First-principles data

When 1T-ZrS$_{2}$ (P$\bar{3}$m1) is calculated with PBE+D3 (remark: the highest polar mode's), the TO phonon at Γ is 323 cm⁻¹.